1. asymmetric 43.2° grain boundary (5 -8 4)/(-10 -2 1) (Σ35) in fluorite PtAl2: DFT-PBEsol (remark: not checked against measurements; may depend on the cell's size) grain boundary energy 0.79 J/m²
2. phosphorus–iodine neutral-atom pair in isolation, lowest state found, referenced to the free atoms: scalar-relativistic r2SCAN (remark: not checked against measurements) interaction energy (1.2 Å apart) 68.04 eV, interaction energy (1.3 Å apart) 46.07 eV, interaction energy (1.4 Å apart) 30.33 eV, interaction energy (1.5 Å apart) 19.21 eV, interaction energy (1.6 Å apart) 11.50 eV, interaction energy (1.8 Å apart) 2.744 eV
3. bare Si(001)-(2×1) surface, biaxial strain −1.5%, reaction Si2H6(g) → Si2H5* + H* (dissociative adsorption) at the two atoms of one dimer (bare Si and bare Si), surface cell area 2.29 nm²: transition-state theory on rev-vdW-DF2//r2SCAN+rVV10 (remark: r2SCAN+rVV10 missed its lab check on barriers) log10 of the rate of crossing the barrier in s⁻¹ (from the gas at 1 Torr, per free site, 400 °C) 3.1, log10 of the rate of crossing the barrier in s⁻¹ (from the gas at 1 Torr, per free site, 600 °C) 2.7, log10 of the rate of crossing the barrier in s⁻¹ (from the gas at 1 Torr, per free site, 800 °C) 2.4, log10 of the rate of crossing the barrier in s⁻¹ (from the gas at 1 Torr, per free site, 1000 °C) 2.3, log10 of the rate constant of crossing the barrier in s⁻¹ (from the adsorbed state, 400 °C) 9.7, log10 of the rate constant of crossing the barrier in s⁻¹ (from the adsorbed state, 600 °C) 10.1
4. transition state of the gas-phase reaction Ru(C2H5)Cp(CO)2 + cyclo[CH2SiH2CH2SiH2] → Ru(CH2SiH2CH2SiH2CH2CH3)Cp(CO)2, singlet path, step 2 of 2; second reactant: a molecular model of a carbosilane ring of two Si; surface modeled: a low-k organosilicate: ωB97X-D3(BJ) Si-C distance (bond that the reaction forms) 1.95 Å, Si-C Mayer bond order (bond that the reaction forms) 0.93
5. β-Ga2O3 (C2/m) with Si on 1.67% of the Ga sites (6.3×10²⁰ cm⁻³), periodic array of neutral dopants, site beside 4 O, at the undoped r2SCAN lattice, no spin-orbit coupling: DFT-r2SCAN (remark: the same calculation in HSE06 missed its lab check) rise of the absorption edge (undoped host with as many electrons in rigid bands) 0.845 eV, optical effective mass (undoped host with as many electrons in rigid bands) 0.390 m_e, unscreened plasma energy (undoped host with as many electrons in rigid bands) 1.50 eV
6. ScBr + O channel of gas-phase ScOBr dissociation: CCSD(T)//ωB97X-D3(BJ) (remark: not checked against measurements; some of this molecule's thresholds have a large triples correction; a ground state's spin is unsure) bond dissociation energy at 0 K 7.34 eV
7. single La impurity atom in H-free SiOC glass with 9% C, charge state +3, averaged over the lowest-energy site in each cell: DFT-r2SCAN (remark: the glass is a bond-switching model) Bader charge of La 2.32 e, net spin moment 0 μB
8. amorphous Ga-Zn oxide (Ga:Zn = 1:2), Zn atom (neighbours O at 2.05, 2.06, 2.09 and 2.12 Å; H at 1.64 Å; nearest metal Ga at 2.81 Å; 1.64 Å from the defect) at interstitial H (charge -1; as H on metal; nearest metals Zn at 1.6 Å, Zn at 1.8 Å, Ga at 2.8 Å, Ga at 2.9 Å and Ga at 3.1 Å): DFT-r2SCAN (remark: not checked against measurements; a learned potential made the glass; usually not the lowest form at this charge; without the cell's charged background, about 0.2 eV higher per unit of positive charge; with the core hole its sign may differ) initial-state Zn 1s binding-energy shift (relative to its element's mean in the defect-free film) 0.10 eV, initial-state Zn 1s binding-energy shift (relative to the same atom without the defect) -0.17 eV
9. a-SiO2 with an OH site density of 4.1 sites/nm², reaction CH3O3S* + H* → MeSO3H at a full inhibitor layer of methanesulfonic acid (bound by MeSO3H + OH* → CH3SO3* + H2O; 3.4 per nm²), 1.45 nm² surface unit cell: HSE06-D3(BJ)//r2SCAN+rVV10 (remark: r2SCAN+rVV10 missed its lab check on layers' densities and losses; one patch of a glass that a learned potential made; the slab has a lower form) reaction energy (to the separated products) 2.19 eV
10. O vacancy decorated with 2 H atoms near the amorphous HfO2/amorphous In2O3 interface, in the amorphous HfO2, 0.0 Å away from interface 1: HISS (remark: one site in one model; a lower structure may be missing; the passivant doesn't stay bonded at the defect; a nearby site is lower; a lower state of another sort isn't counted; its depth differs with its charge; not checked against measurements) passivation reaction energy (negative if exothermic) exchanging atoms with H2 molecules (Fermi level at mid-gap of amorphous In2O3) -3.84 eV
11. N dangling bond (backed by two Si) near the interface of Si3N4 on the polar faces of GaN, 5.5 Å into the amorphous Si3N4 from interface 1, the Ga face, (0001), of GaN against Si3N4, total charge 0, reaction: N• + H2 → N-H + H: DFT-HSE06 (remark: one path at one site in one model; an end point may not be fully relaxed; the path dips below its end; not checked against measurements) reaction energy (final less initial state) -1.10 eV
12. silicon-doped GaAs (F-43m) with a dopant concentration of 3.4×10²⁰ atoms/cm³ (1.56% of the gallium replaced), periodic neutral impurities, r2SCAN lattice of the undoped host, spin-orbit coupling neglected: DFT-r2SCAN (remark: the same calculation in HSE06 missed its lab check; the sampled k-points may miss some valleys) Fermi level above the valence band edge 1.525 eV, rise of the absorption edge 0.642 eV, optical effective mass of the electrons 0.181 m_e, unscreened plasma energy 1.62 eV
13. Mo in Im-3m, free-standing 2.28 nm thick (111) film, 25 atomic layers, 300 K, current along [1-21]: RPBE on rescaled r2SCAN geometries (remark: not checked against measurements) ballistic conductance per width 14.3 G₀/nm, ballistic conductance per cross-sectional area 0.485 ×10¹⁵ S/m², ratio to the bulk's ballistic conductance per area 0.401, ratio to the bulk's conductivity (at the same constant relaxation time) 0.170
14. H-terminated GaN(0001), reaction H* + H* → H2(g) (recombinative desorption) at two neighbouring top atoms (Al-H and Ga-H), 0.75 ML H coverage, 1.05 nm² surface cell: RPBE//r2SCAN+rVV10 (remark: r2SCAN+rVV10 missed its lab check on barriers) activation barrier 1.78 eV, reverse barrier (from the adsorbed products) 0.03 eV, overall barrier (largest rise from any state to a later one, desorption included) 1.79 eV
15. the aqueous reaction H3PO4 + [BF2(OH)(OSiH3)]⁻ → [P(O)(OH)2(OBF2(OH))]⁻ + SiH3(OH), undissociated molecules at 1 mol/L in pure water, no explicit solvent: r2SCAN-D4/SMD//B3LYP-D4 (remark: checked against only a few measurements) Gibbs energy of reaction at 25 °C -23.2 kJ/mol
16. hafnia (HfO2) in Pca21, orthorhombic, Re(Hf) center: DFT-r2SCAN Bader charge of the Re atom (defect charge +3) 3.07 e, Bader charge of the Re atom (defect charge +2) 2.84 e, Bader charge of the Re atom (defect charge +1) 2.58 e, Bader charge of the Re atom (defect charge 0) 2.26 e, Bader charge of the Re atom (defect charge -1) 1.84 e, Bader charge of the Re atom (defect charge -2) 1.39 e
17. gas-phase reaction AlCl3 → AlCl2 + Cl: a collision-limit estimate on PBE0-D3(BJ) with Lindemann falloff (remark: not checked against measurements) log10 of an upper bound on the rate constant in s⁻¹ (300 °C, in 100 Pa of N2) -28.7
18. amorphous In-Zn oxide (In:Zn = 1:1), O atom (neighbours In at 1.97 Å (which has 5 O), In at 2.08 Å (6 O), In at 2.12 Å (6 O); 3.8 Å from the defect) at an O vacancy (charge +2; the missing O was bonded to 3 In and 1 Zn; nearest metals In at 2.1 Å, Zn at 2.5 Å, In at 2.6 Å, In at 2.6 Å and In at 3.5 Å): r2SCAN ΔSCF (remark: not checked against measurements; a learned potential made the glass; includes a lasting rearrangement of the glass; without the cell's charged background, about 0.2 eV higher per unit of positive charge) core-level O 1s binding-energy shift (relative to its element's mean in the defect-free film) -0.28 eV
19. platinum (Pt), Ni(Pt) center: DFT-PBEsol local moment on the solute 0.7 μB, change in the total moment from the defect 2.1 μB
20. gaseous Ga(hmds)(C7H13N)H2 (C7H13N has SMILES C1CN2CCC1CC2), from the crystal with space group P21/c, 4 formula units per primitive cell: rev-vdW-DF2 dipole moment 5.66 D, mean Ga-N bond length 2.036 Å
21. wurtzite-structure GaN containing 12.5 at.% lithium and 25 at.% zirconium relative to total cations, fully relaxed Ga30Zr12Li6N48 supercell, one special quasi-random structure: DFT-r2SCAN (remark: not checked against measurements) lattice constant a 3.335 Å, lattice constant c 5.139 Å
22. wurtzite ZnO in P63mc, interstitial K, in the lowest form on its migration path: DFT-PBEsol (remark: a rival form or path lies close; not checked against measurements) relaxation volume (charge +1, Fermi level at the valence band top) 20.4 Å³, relaxation volume (charge +1, Fermi level at the conduction band bottom) 22.0 Å³
23. InGaZnO4 quenched into the amorphous state at 3 K ps⁻¹, O atom (of a hydroxyl; neighbours Zn at 1.88 Å (which has 4 O), In at 2.20 Å (6 O); H at 0.997 Å; 1.0 Å from the defect) at an O vacancy holding two H (charge +2; as one H on metal and a hydroxyl; the missing O was bonded to 1 In, 1 Ga and 2 Zn; nearest metals Ga at 1.9 Å, Zn at 2.1 Å, Zn at 2.5 Å, In at 2.6 Å and Ga at 3.5 Å): LAK ΔSCF on r2SCAN geometries (remark: a learned potential made the glass; includes a lasting rearrangement of the glass; without the cell's charged background, about 0.2 eV higher per unit of positive charge) core-level O 1s binding-energy shift (relative to its element's mean in the defect-free film) 0.73 eV
24. rutile (titania), Cu(Ti) center, charge -1, spin 1, about D2h symmetry, nucleus: Ti with 6 O at 1.90 to 1.99 Å, 2.92 Å from the atom with the most spin, mean of 2 alike: r2SCAN on HSE06 geometries (remark: not checked against measurements) quadrupole coupling eQVzz/h of ⁴⁷Ti -18.1 MHz